Calculated properties

Calculations on Ir$_2$MnAl (P4/mmm) with PET-OMat-S (machine-learned potential) (remark: without LO-TO splitting) yield a maximum zone-center phonon frequency (no LO-TO splitting) of 359 1/cm. Calculations on RbBaBi (P6$_3$/mmc) with optB88-vdW yield an average volume per atom of 42 Å³/atom. Calculations on Sr2La2O2S3 (C2/m) with DFT-r2SCAN (remark: without LO-TO splitting) yield a maximum zone-center phonon frequency (no LO-TO splitting) of 531 1/cm. Calculations on MgIn$_2$SeS$_3$ (P1) (uniaxially strained by +2.4% along [100]) with DFT-r2SCAN yield an a-axis length of 5.827 Å, a unit-cell parameter b of 5.686 Å, a cell length c of 6.875 Å, a crystallographic density D$_x$ of 3.833 g/cm³, an average nearest-neighbor distance of 2.485 Å and a shortest bond length from S to its first coordination sphere of 2.462 Å. Calculations on RuCuAl$_2$ (Cm) with DFT-PBEsol yield a polycrystalline Poisson's ratio ν (Hill average) of 0.341, a longitudinal wave speed c$_L$ in a polycrystal of 5.855 km s⁻¹, a polycrystalline shear wave velocity of 2.877 km s⁻¹ and a Debye temperature Θ$_D$ from the average sound velocity of 408.0 K. With RPA@r2SCAN, we obtain for Li$_3$NbO$_4$ (I$\bar{4}$2m) a formation energy from the elements of -2.5 eV/atom. Calculations on Sr$_4$Sn$_2$TeSe$_5$ (C2/m) with DFT-r2SCAN yield an average volume per atom of 31 Å³/atom. Calculations on YCuP (P-62m) (on the lattice of YRuP) with DFT-PBEsol yield a DOS near E$_F$ (about ±0.2 eV) of 0.827 states/eV per atom. With DFT-r2SCAN, we obtain for LaMgPtGe2 (I-4m2) an electron-phonon resistivity at 300 K of 22 uOhm cm. Calculations on Ta$_5$Fe (P4/mmm) ((100) in-plane biaxial strain of +1.2%) with EAM (force field) yield an average volume per atom of 17 Å³/atom. With DFT-r2SCAN, we obtain for In$_2$Ga$_4$AsN$_3$Sb$_2$ (P1) an average volume per atom of 19 Å³/atom. Calculations on ordered Mg$_{0.75}$Hg$_{0.25}$Te (P$\bar{4}$3m) (uniaxially strained by +3% along [001]) with DFT-HSE06 yield a min. optical phonon freq. at Γ (imag. as negative) of 36.03 1/cm. Calculations on SnAgIn (P4/nmm) with DFT-r2SCAN yield a DOS near E$_F$ (about ±0.2 eV) of 0.331 states/eV per atom, a directionally averaged bare plasma frequency of 7.016 eV, an unscreened plasma energy in the basal plane of 7.857 eV, a Drude plasma frequency for light polarized along c of 4.918 eV, a directionally averaged resistivity–mean free path product of 12.24 10⁻¹⁶ Ω m² and a resistivity–mean free path product in the basal plane of 9.832 10⁻¹⁶ Ω m². Calculations on WTiSi$_3$C$_5$ (P3m1) (uniaxially strained by -0.8% along [11$\bar{2}$0]) with DFT-PBEsol (remark: without LO-TO splitting) yield a maximum zone-center phonon frequency (no LO-TO splitting) of 819 1/cm. Calculations on Co4GaAlSn2 (Pmmm) with DFT (LDA) (remark: doubtful: it includes the strain energy of another functional's geometry) yield a formation energy referenced to the Pmmm phases of Co$_4$GaAl$_3$ and Co$_4$GaSn$_3$ of 31.09 meV atom⁻¹. With r2SCANh, we obtain for SnSH2 (Cm) (on the lattice of GeSH2) a calculated smallest direct gap of 3.107 eV. Calculations on Pt$_2$Ni$_2$CuRu$_3$ (Fmmm) (+2% biaxial strain parallel to (001), zero out-of-plane strain) with MS-B86bl yield a calculated band gap E$_g$ of 0.0 eV. With DFT-r2SCAN, we obtain for Y$_6$Zn$_3$AlGa$_2$ (Immm) (uniaxially strained by +3.6% along [001], zero transverse strain) (remark: without LO-TO splitting) a maximum zone-center phonon frequency (no LO-TO splitting) of 257 1/cm. Calculations on TaNi$_6$Tl (P4/mmm) with DFT-HSE06 (remark: without LO-TO splitting) yield a maximum zone-center phonon frequency (no LO-TO splitting) of 257 1/cm. Calculations on K$_2$TlAsF$_6$ (R3) with DFT-r2SCAN (remark: without LO-TO splitting) yield a maximum zone-center phonon frequency (no LO-TO splitting) of 561 1/cm. Calculations on Se$_2$S (C2) with rVV10 (remark: doubtful: it relaxed to a cell whose proportions differ from the given one's by over 8%; without LO-TO splitting) yield a maximum zone-center phonon frequency (no LO-TO splitting) of 285 1/cm. Calculations on Cs$_2$Ag$_2$SeTe (P$\bar{6}$m2) (in the unit cell of Rb$_2$Ag$_2$SeTe) with DFT-PBEsol (remark: without LO-TO splitting) yield a maximum zone-center phonon frequency (no LO-TO splitting) of 172 1/cm. Calculations on ordered Cs$_{0.75}$Rb$_{0.25}$O (C2) with DFT-r2SCAN yield a formation energy from the elements of -1.1 eV/atom. With DFT-r2SCAN, we obtain for ordered Mg$_{0.5}$Cd$_{0.5}$Te (P$\bar{4}$m2) ((001) in-plane biaxial strain of +2.4%) an average volume per atom of 35 Å³/atom. With DFT-PBEsol, we obtain for HfNi5 (Cmmm) (-3% biaxial strain in the (100) plane) a total energy per atom referenced to zero strain of 18.82 meV atom⁻¹ and a half-trace of the in-plane stress tensor (compression negative) of -9.214 GPa. Calculations on AlB2-type VB$_2$ (P6/mmm) (uniaxially strained by +3% along [0001]) with DFT-r2SCAN yield a DOS near E$_F$ (about ±0.2 eV) of 0.420 states/eV per atom, an average band velocity magnitude at E$_F$ of 4.791 10⁵ m/s, a total energy per atom referenced to zero strain of 9.891 meV atom⁻¹ and a uniaxial stress (+ tensile, − compressive) of 13.46 GPa. Calculations on Ca$_3$NF$_3$ (P2$_1$/m) with MS1 yield an average electron effective mass of 0.55 m_0. Calculations on K$_2$GaH$_5$ (P4/mmm) (in the unit cell of K$_2$AlH$_5$) with HISS yield a min. optical phonon freq. at Γ (imag. as negative) of 58.99 1/cm. Calculations on CdGa$_2$SnO$_6$ (P$\bar{3}$m1) with SevenNet-l3i5+D3(BJ) (machine-learned potential) yield an average volume per atom of 12 Å³/atom. Calculations on ScCdNi$_4$ (F$\bar{4}$3m) with DFT-PBEsol yield an average volume per atom of 13 Å³/atom. Calculations on CuGaW$_2$O$_6$ (R3) ((0001) in-plane biaxial strain of +0.8%) with DFT-HSE06 yield a DOS near E$_F$ (about ±0.2 eV) of 0.390 states/eV per atom, a total energy per atom referenced to zero strain of 1.297 meV atom⁻¹ and a half-trace of the in-plane stress tensor (compression negative) of 2.378 GPa. Calculations on CuAgGeS2Te (Cm) (-1.5% biaxial strain in the (010) plane) with r2SCANh yield a calculated smallest direct gap of 1.134 eV, a total energy per atom referenced to zero strain of 3.542 meV atom⁻¹ and a half-trace of the in-plane stress tensor (compression negative) of -1.698 GPa.